Simulation summary

1. ScHf3C2Te2 (space group P3m1): MACE-MPA-0 (machine-learned potential) K_0 145 GPa